Computed values

At the HISS level, a regular N atom (as a self-trapping site) near the interface of SiO2 on Si3N4 (6.2 Å into the amorphous Si3N4 from interface 2, at a site bonded to 3 Si, Fermi level at the VBM of amorphous Si3N4) (remark: one site in one model; the carrier is trapped on other atoms nearby; not checked against measurements) shows an E_f(q = +1) relative to the neutral as-built site of -0.32 eV. At the HSE level, regular Ge–Ge bond near the Ge(001)/GeO2 interface (0.8 Å into the Ge from interface 2, at a site bonded to 3 Ge + 1 O, Fermi level at the VBM of Ge) (remark: one site in one model; not checked against measurements) shows an E_f(q = 0) relative to the neutral as-built site of 0.00 eV. According to HISS, a regular Hf atom (as a self-trapping site) near the interface of HfO2/SiO2 on Si(001) (0.7 Å into the amorphous SiO2 from interface 2, the first interface of SiO2 with HfO2, at a site bonded to 5 O, Fermi level at the VBM of Si) (remark: one site in one model; not checked against measurements) has an E_f(q = 0) relative to the neutral as-built site of 0.00 eV.